Simulation summary

crystal, space group, theory, remark, E_f [eV/atom]
AuAgCuZn, F-43m, HSE06, doubtful: it includes the strain energy of another functional's geometry, -0.1
MgCd3SeTe2S, Pm, WC, -, -0.6
HfV2SiC4, P3m1, r2SCAN, -, -0.1
La2AlTe, P4/mmm, PET-OMat-S (machine-learned potential), -, -0.9
TiRuNiAl, F-43m, MS2, -, -0.7
Sc2GaAl3, Pmm2, r2SCAN+SOC, doubtful: it includes the strain energy of another functional's geometry, -0.6
SrFe2C2, I4/mmm, MACE-MPA-0 (machine-learned potential), -, -0.1
Ni5Au, P4/mmm, PET-OMat-S (machine-learned potential), -, 0.1